rhombohedral BaCaIN in R$\bar{3}$m by an independent-particle absorption spectrum (r2SCAN+rVV10, shifted to HSE06's gap) -> IPA optical dielectric constant 5.28, IPA birefringence Δn(0) in the static limit 0.029, n(0) (IPA) 2.30, polarization-dependent absorption edge shift 0.01 eV, calculated absorption onset relative to the band gap 0.56 eV